Calculated properties

BN in F-43m, Si–vacancy defect pair (Si_B–V_N), charge -1, spin 1/2, about C1 symmetry, nucleus: B with 3 N at 1.54 to 1.61 Å and 1 Si at 2.02 Å, 2.7 Å from the atom with the most spin | r2SCAN on HSE06 geometries | quadrupole coupling eQVzz/h of ¹¹B: -2.07 MHz | net spin on the atom (in its Voronoi cell): 0.092 electrons